DFT results

formula  symmetry  method  result
Fe2PdPt(111)  P4/mmm, tetragonal  r2SCAN  γ_surf 1.82 J m-2
RaHfO3  Pm-3m, cubic  HSE06  computed lowest direct bandgap 5.25 eV; computed band gap with SOC 5.01 eV